gaseous Ga(NMe2)3⁺, doublet, cation of: tris(dimethylamido)gallium by ωB97X-D3(BJ) → zero-point energy 6.718 eV
an O vacancy near the interface of amorphous Al2O3 on amorphous SiO2, 2.6 Å into the amorphous Al2O3 from interface 1, at a site bonded to 3 Al by TASK (remark: one site in one model; not converged with the cell's size; the same calculation in HSE06 missed its lab check) → transition level above valence band of amorphous Al2O3 (0/-2) 5.00 eV
Si–Si oxidation in SiF$_{3}$–SiH$_{3}$ (Si cluster model) by CH3COOOH(aq), 3 more waters included explicitly, 1 mol dm⁻³ etchant, oxidation proceeds stepwise by r2SCAN-D4/SMD//B3LYP-D4 (remark: this method missed its lab check) → Gibbs energy barrier at 25 °C (largest rise from the reactants or any minimum reached first) 27.9 kJ/mol, log10 of the Eyring rate per bond in s⁻¹ (25 °C, 1 mol/L of etchant) 7.9
bare silicon (001) wafer surface, 2×1 reconstructed, reaction Si2H6(g) → Si2H5* + H* (dissociative adsorption; Si2H5 goes to the Ge atom and H to the Si atom) at the two atoms of one dimer (bare Si and bare Ge), cell cross-section 2.36 nm² parallel to the surface by transition-state theory on RPBE//r2SCAN+rVV10 (remark: r2SCAN+rVV10 missed its lab check on barriers) → log10 of the rate of crossing the barrier in s⁻¹ (from the gas at 1 Torr, per free site, 400 °C) -2.7, log10 of the rate of crossing the barrier in s⁻¹ (from the gas at 1 Torr, per free site, 600 °C) -1.8, log10 of the rate of crossing the barrier in s⁻¹ (from the gas at 1 Torr, per free site, 800 °C) -1.2, log10 of the rate of crossing the barrier in s⁻¹ (from the gas at 1 Torr, per free site, 1000 °C) -0.7
the reaction CH3C(O)CHCCH2* → CH3C(O)CHCCH* + H* on Al/Ir-terminated IrAl(110) by harmonic transition-state theory on rev-vdW-DF2 (remark: this method missed its lab check on barriers) → log10 of the forward rate constant in s⁻¹ (200 °C) 8.4, log10 of the forward rate constant in s⁻¹ (300 °C) 9.2, log10 of the forward rate constant in s⁻¹ (400 °C) 9.7, log10 of the backward rate constant in s⁻¹ (300 °C, per site at unit coverages) 3.0, log10 of the reaction probability per collision from the gas (300 °C) 0.0
OH-terminated amorphous HfO$_{2}$ (6.7 OH nm⁻²), reaction O-H* + HfCp(NMe2)3 → O-Hf(C5H5)(NMe2)2* + HNMe2 (HfCp(NMe2)3 = (cyclopentadienyl)tris(dimethylamido)hafnium) at a full inhibitor layer of 3-hexyne (bound by hexyne + H* → C6H11*; 2.5 per nm²), surface cell area 1.19 nm², p = 10 Pa by transition-state theory on rev-vdW-DF2//r2SCAN+rVV10 (remark: not checked against measurements; a surface atom is drawn up, over an unknown barrier; an unconfirmed saddle; one patch of a glass that a learned potential made; with estimated vibrations) → Arrhenius activation energy of the reaction from the adsorbed state (250 °C) 2.17 eV, log10 of the rate constant of the reaction from the adsorbed state in s⁻¹ (250 °C) -12.8, log10 of the reverse rate constant in s⁻¹ (250 °C) 7.3, log10 of the reaction probability per collision (250 °C) -26.3
gas-phase reaction SiMe2F2 → SiMeF2 + Me by CCSD(T)//PBE0-D3(BJ) → bond dissociation enthalpy at 298 K 408.9 kJ/mol
bare GaN(10$\bar{1}$0) slab, etch step CF4(g) → CF3 (on 1 Ga and 1 N) + F (on 1 Ga) (CF4 breaking its C-F bond), computational cell spanning 0.99 nm² in the surface plane by r2SCAN+rVV10 → highest occupied level of the slab (before the step, relative to vacuum) -5.87 eV, lowest unoccupied level of the slab (before the step, relative to vacuum) -3.95 eV, change in the cell's outward dipole (at the transition state, from the surface before the step) 0.10 e Å
Hf$_{0.5}$Zr$_{0.5}$O$_{2}$ (polar orthorhombic Pca2₁) doped with Er on 12.5% of the cation sublattice and charge-balanced by vacancies on 3.12% of O sites, zero stress, single Hf$_{14}$Zr$_{14}$Er$_{4}$O$_{62}$ SQS, homogeneous polarization switching via Pbcm, O ions crossing the cation planes by PBEsol (remark: not checked against measurements) → switching barrier 164.8 meV per formula unit, energy of the reversed state relative to the start, with the dopants left in place 19.4 meV per formula unit, spontaneous polarization (half the charge switched along c) 70.3 μC/cm²
amorphous InGaZnO_x (In/Ga/Zn molar ratio 1/3/2), O atom (bonded to 1 In, 2 Ga and 1 Zn; 3.67 Å from the defect) at an O vacancy (charge +2; the missing O was bonded to 2 In, 1 Ga and 1 Zn; nearest metals In at 2.1 Å, Ga at 2.2 Å, Zn at 2.5 Å, Zn at 3.6 Å and In at 3.6 Å) by HSE06 on r2SCAN geometries (remark: such values missed their lab check; a learned potential made the glass) → quadrupole coupling C_Q of ¹⁷O 2.69 MHz
gaseous IrO2F2, name: difluorodioxoiridium by B2GP-PLYP-D3(BJ)//ωB97X-D3(BJ) (remark: not checked against measurements; spin-contaminated) → vertical ionization energy 10.09 eV, adiabatic ionization energy 10.12 eV, vertical electron affinity 2.82 eV, adiabatic electron affinity 4.89 eV
B-tantalum(V) oxide, interstitial Cr atom by DD-RSH-CAM (remark: a lower state may be missing; a further charge may be stable; this method missed its lab check) → highest stable charge 5 e, lowest stable charge 0.00 e
substitutional defect Si_S in an unsupported 1T-HfS$_{2}$ sheet one monolayer thick by r2SCAN+rVV10 (remark: such values missed their lab check) → transition level above valence band (+2/0) 1.13 eV, transition level below conduction band (+2/0) 0.49 eV, transition level relative to the vacuum level (+2/0) -5.57 eV
the Σ13 (510)[001] symmetric tilt grain boundary in fcc Ag by RPBE (remark: the same calculation in r2SCAN missed its lab check) → grain boundary energy 0.434 J/m²
gaseous Cr(OH), name: hydroxochromium by r2SCAN-D4//ωB97X-D3(BJ) (remark: not checked against measurements) → vertical ionization energy 7.94 eV, adiabatic ionization energy 7.84 eV, vertical electron affinity 0.50 eV, adiabatic electron affinity 0.52 eV, anion vertical detachment energy 0.55 eV
bare silicon (001) wafer surface, 2×1 reconstructed, reaction Al (second layer) + Si (top layer) → Al (top layer) + Si (second layer) (direct exchange between the top two layers; the two bonded atoms swap places directly, with no adatom or vacancy to help), cell cross-section 2.36 nm² parallel to the surface by HSE06-D3(BJ)//r2SCAN+rVV10 (remark: not checked against measurements; its electronic state is in doubt) → reaction energy -0.38 eV, reaction energy (to the product, at the best site found) -0.59 eV
bare W(110) versus amorphous SiO2 with 4.1 OH per nm², initial uptake of bis(acetylacetonato)dicarbonylruthenium with no inhibitor, precursor at 10 Pa by transition-state theory on rev-vdW-DF2//r2SCAN+rVV10 (no better than guessing on published processes) (remark: this method missed its lab check on sticking probabilities; first steps on ideal surfaces, not a film's selectivity; one patch of a glass that a learned potential made; the slab has a lower form; this approach missed its lab check on selectivity; uptake on SiO2 is rough; uptake on W(110) may be too high) → log10 of the uptake rate on W(110) over that on SiO2 (250 °C) 11.5, log10 of the uptake rate on W(110) over that on SiO2 (350 °C) 10.0
gaseous MoOCl(NEt2)⁻, doublet, anion of: chloro(diethylamido)oxomolybdenum by ωB97M-V//ωB97X-D3(BJ) → electronic energy of the quartet relative to the doublet 0.24 eV
one Pt atom on substrate-free graphene with a complex of one C vacancy and 3 N substitutionals on its rim sites, in its adsorbed configuration by r2SCAN+rVV10 → Bader charge of Pt 0.28 e, shortest Pt-N distance 2.13 Å
OH-terminated amorphous Al$_{2}$O$_{3}$ (7.2 OH nm⁻²), reaction BCl3 → BCl2* + Cl*, surface cell area 1.11 nm², p = 10 Pa by transition-state theory on r2SCAN+rVV10 (remark: this method missed its lab check on sticking probabilities; includes a surface proton's move; one patch of a glass that a learned potential made; other bonds change too; the slab has a lower form) → log10 of the prefactor of the reaction from the adsorbed state in s⁻¹ (250 °C) 12.7, log10 of the rate constant of the reaction from the adsorbed state in s⁻¹ (250 °C) 8.9
amorphous InGaZnO_x (In/Ga/Zn molar ratio 10/1/1), O atom (bonded to 3 In at 2.07 to 2.26 Å), non-defective cell, melt-quench realization 1 by HSE06 on r2SCAN geometries (remark: such values missed their lab check; a learned potential made the glass) → quadrupole coupling C_Q of ¹⁷O 2.46 MHz
HfZrO4 in P-1, interstitial N, an ordered alloy by HSE06 (remark: a lower state may be missing; the host's gap may be too narrow; this method missed its lab check) → transition level above valence band (+3/+2) 1.08 eV, transition level below conduction band (+3/+2) 4.37 eV, transition level above valence band (+2/+1) 2.03 eV, transition level below conduction band (+2/+1) 3.42 eV, transition level above valence band (+1/-1) 2.56 eV, transition level below conduction band (+1/-1) 2.88 eV
MgPt$_{5}$P (magnesium platinum phosphide) in P4/mmm, structure optimized with r2SCAN by PBEsol + Boltzmann transport with a constant mean free path (remark: the same calculation in r2SCAN missed its lab check) → ordinary weak-field Hall coefficient at 295 K (negative if electron-like) (field along a) 5.65 ×10⁻¹⁰ m³/C, ordinary weak-field Hall coefficient at 295 K (negative if electron-like) (field along c) 1.63 ×10⁻¹⁰ m³/C, ordinary weak-field Hall coefficient at 295 K (negative if electron-like) (averaged over directions) 4.31 ×10⁻¹⁰ m³/C
0.25 ML O(hcp)/Ru(0001)-(2×2), surface Ru atom (bonded to H and 9 Ru, and to B of the adsorbate; 1.2 Å below the adsorbate-free surface's top heavy atom) beside intact adsorbed B2H6, at a coverage of 0.99/nm² by RPBE ΔSCF on r2SCAN+rVV10 geometries (remark: its lab check passed, but had no case like this; at best metastable, as a reacted form is lower) → core-level Ru 3d5/2 binding energy (from the Fermi level, calibrated to one measured line) 279.65 eV, core-level Ru 3d5/2 binding-energy shift (relative to the substrate's own line) -0.34 eV